Calculated properties

Sb2STe2 (P2/m, monoclinic), uniaxial strain ε = -1% along [010]
functional: r2SCAN+D3(BJ)
volume: 29.9 Å³ per atom